DFT results

| compound | symmetry | case | functional | remark | result | experiment |
|---|---|---|---|---|---|---|
| chalcopyrite CuInSe2 | I-42d | (110) surface, 10.2 Å film | HSE03 | - | calculated E_g^dir 1.270 eV | bulk CuInSe2 (chalcopyrite, I-42d): band gap 1.02 eV (approximate) |
| C15 ZrV2 | - | hafnium-on-zirconium substitution, 1 out of 8 | optB86b-vdW | - | N(E) within ~0.4 eV of E_F 1.847 states/eV per atom | - |
| YNbB4 | Pmmm | - | PBEsol | - | N(E) within ~0.4 eV of E_F 0.144 states/eV per atom | - |
| TaAl | P-6m2 | (11-20) facet, film thickness 5.9 Å | WC | - | N(E) within ~0.2 eV of E_F 0.722 states/eV per atom | - |
| CsZnF3 | Pm-3m | - | PBEsol | - | ε(0) 9.8 | - |
| WGeSi | - | (110)-oriented slab, ca. 14 Å thick, outermost germanium exchanged for tin | r²SCAN | - | density of states at the Fermi energy 0.627 states/eV per atom | - |
| FeNiB2 | Pmc21 | (010) facet, film thickness 3.9 Å | PBE | doubtful | N(E) within ~0.2 eV of E_F 1.112 states/eV per atom | - |
| BaZrO3 (barium zirconate) | I4/mcm | - | r²SCAN+D3(BJ)-ATM | - | formation enthalpy -3.64 eV/atom | BaZrO3 (Pm-3m): formation enthalpy -1779.5 kJ/mol (298 K) |